GGA-PBEsol gives tetragonal NiFe [P4/nmm] (+2% biaxial strain in the (110) plane) an electronic DOS in a window of about ±0.2 eV centered on the Fermi energy of 0.951 states/eV per atom, a mean Fermi velocity ⟨v$_{F}$⟩ of 2.981 10⁵ m/s, a spin polarization ratio near the Fermi energy of -43.54 % and a maximum site-projected spin moment of 2.523 μB. As measured, unstrained Fe0.5Ni0.5 (alloy, Fm-3m) has an ordered moment of 2.54 μB (single crystal, for Fe, 300 K, disordered, neutron scattering). GGA-PBEsol predicts that tetragonal TaOsAgZn [P4mm] (at 8 GPa) has an electronic DOS in a window of about ±0.2 eV centered on the Fermi energy of 0.512 states/eV per atom and a mean Fermi velocity ⟨v$_{F}$⟩ of 3.951 10⁵ m/s.